We ran HSE12s on orthorhombic Ga2BN3 in Imm2, #44 and found that its computed band gap is 4.29 eV.

We ran revTPSS on tetragonal NiSn2 in I4/mcm, #140 and found that its computed band gap is 0.00 eV.

When monoclinic Al2Ga3N3As2 in C2, #5 is calculated with PBE0, the computed band gap is 2.71 eV.

We ran r2SCAN+D3(BJ) on an atomically thin sheet of trigonal SnO2 in P-3m1, #164 (1-layer-thick film) and found that its computed band gap is 3.41 eV. When SnO2 (P42/mnm) is measured, the band gap is 3.5 eV (n-type electrode).

We ran DFT-r2SCAN on a (110) slab of Ba5Mg4Ga (film thickness ~9 Å, {110}-oriented with respect to the parent cubic axes) and found that its computed band gap is 0.00 eV.

We ran DFT-HSE06 on a tetragonal Heusler FeRh2Sn(100) slab (4.1 Å thin film) and found that its computed band gap is 0.00 eV.

We ran DFT-HSE06 on an orthorhombic PtPd2Cu(010) slab in Cmcm, #63 (7.7 Å thin film) and found that its computed band gap is 0.00 eV.

When an orthorhombic Al2BAs3(010) slab in Imm2, #44 (11.4 Å thin film) is calculated with DFT-HSE06, the computed band gap is 1.26 eV.